First-principles data

At the GGA-PBEsol level, Mg₃La₃Cu₃As₂P₄ in No. 8 shows a heat of formation of -0.89 eV per atom.
At the MACE-MPA-0 (machine-learned potential) level, BaPb2SrO4 in Cmmm shows a heat of formation of -1.92 eV per atom.
According to GGA-PBEsol, Sc₃AlAs₄S₁₆ in No. 82 has a heat of formation of -0.57 eV per atom.
At the GGA-PBEsol level, Zr₃VN₄ in No. 221 (remark: not the ground state) shows a heat of formation of -1.69 eV per atom.
According to r2SCAN+rVV10, ordered SrCaMg₀.₅Cd₀.₅P₂ in No. 8 (remark: doubtful: it includes the strain energy of another functional's geometry) has a heat of formation of -1.19 eV per atom.
At the GGA-PBEsol level, Ti2NbMo3 in Amm2 shows a heat of formation of -0.12 eV per atom.
According to optB88-vdW, Sr₃Pd₆Sn₃AsP₂ in No. 42 (remark: doubtful: it includes the strain energy of another functional's geometry) has a heat of formation of -0.77 eV per atom.
According to GGA-PBEsol, ordered Ba₀.₅Sr₀.₅Se₀.₇₅Te₀.₂₅ in No. 47 has a heat of formation of -1.94 eV per atom.